Simulation summary

Formula & Symmetry & Method & Rigidity modulus [GPa] & Young's modulus [GPa] \\
\hline
ReSi4Ta & P6_422 & DFT (r2SCAN) & 153 & 374 \\
CdH2O4Sn & C2/m & DFT (r2SCAN) & 32 & 86 \\
KZnHTe & P63mc & r2SCAN+rVV10 & 18 & 45 \\
HfGa2Al & P4/mmm & DFT (r2SCAN) & 39.4 & 105 \\